Calculated properties

According to HSE06+D3(BJ), a freestanding sheet of WTaS₃Se (Cm) (2 ML) has a density of states N(E) averaged over approximately EF ± 0.2 eV of 0.314 states/eV per atom.
According to r2SCAN-L, Ni₂Hf₃Si₄ (C2/m) has a density of states N(E) averaged over approximately EF ± 0.2 eV of 0.337 states/eV per atom.
According to GGA-PBEsol, the (100) surface plane of USiSe (I4/mmm) (thickness t = 7.7 Å) has a density of states N(E) averaged over approximately EF ± 0.2 eV of 1.929 states/eV per atom, a near-EF spin polarization of 79.30 % and a largest on-site spin moment of 1.927 μ_B.
According to MS0, the (100) surface plane of Ir₅Ta (Cmmm) (thickness t = 3.9 Å) has a density of states N(E) averaged over approximately EF ± 0.2 eV of 1.461 states/eV per atom.
According to HSEsol+SOC, the (110) surface of WRuGe2 (Fm-3m) (6.5 Å film) has a density of states N(E) averaged over approximately EF ± 0.2 eV of 0.598 states/eV per atom.
According to DFT-LDA, the (110) surface plane of MoV₂Ti (Fm3̄m) (thickness t = 8.6 Å) has a density of states N(E) averaged over approximately EF ± 0.2 eV of 1.677 states/eV per atom.
According to r²SCAN, the (101) surface plane of CuNiMg₄ (P4/mcc) (thickness t = 8.0 Å) has a density of states N(E) averaged over approximately EF ± 0.2 eV of 0.419 states/eV per atom.
According to BLYP, W₄V₅Nb (P4/mmm) has a density of states N(E) averaged over approximately EF ± 0.2 eV of 0.978 states/eV per atom.
According to r2SCAN+D4, the (110) surface plane of Cu₄Au (I4/mmm) (thickness t = 7.7 Å) has a density of states N(E) averaged over approximately EF ± 0.2 eV of 0.284 states/eV per atom.
According to DFT-LDA, In₂Te₃ (R3̄c) has a density of states N(E) averaged over approximately EF ± 0.2 eV of 0.146 states/eV per atom.
At the WC level, the (100) surface plane of SnScSr (P4/nmm) (thickness t = 11.9 Å) shows a density of states N(E) averaged over approximately EF ± 0.2 eV of 1.456 states/eV per atom.
At the MS-B86bl level, SnAu₂Sb (R3m) shows a density of states N(E) averaged over approximately EF ± 0.2 eV of 0.441 states/eV per atom and a mean Fermi speed of 9.784 10⁵ m/s.